| Crystal | Space group | System | Functional | Remark | Result |
|---|---|---|---|---|---|
| the reaction Pt(CH2)* → Pt* + CH2* on Pt(111) | - | - | optB88-vdW//rev-vdW-DF2 | this method puts whole depositions too far uphill | reaction energy (each species adsorbed separately) 0.29 eV |
| decomposition of adsorbed cyclo[CH2CH2CH2CH2CH2CH2CH2CH2] to adsorbed cyclo[CH2CH2CH2CH2CH2CH2CH2CH] and adsorbed H on Si-terminated PtSi(011) (cell axes b < a < c) | - | - | RPBE//rev-vdW-DF2 | - | energy of the transition state relative to the gas-phase reactant 1.78 eV |
| H3PO4-promoted aqueous hydrolysis of Si(OH)3-F at the Si-F bond | - | microsolvated by 3 extra waters, 1 mol/L etchant, associative route | LC-ωPBE-D3(BJ)/SMD//B3LYP-D4 | this method missed its lab check; the change with temperature is unreliable | log10 of the Eyring rate per bond in s⁻¹ (80 °C, 1 mol/L of etchant) 0.2; log10 of the Eyring rate per bond in s⁻¹ (160 °C, 1 mol/L of etchant) 0.5 |
| HfZrO4 | Pc | N on O's site next to W on Hf's site, polar orthorhombic phase, Hf and Zr in alternate (001) planes, charge +1, at a 3-fold site of O, C1 symmetry | RPBE at r2SCAN's lattice | - | bond length N-W (at the defect) 1.770 Å |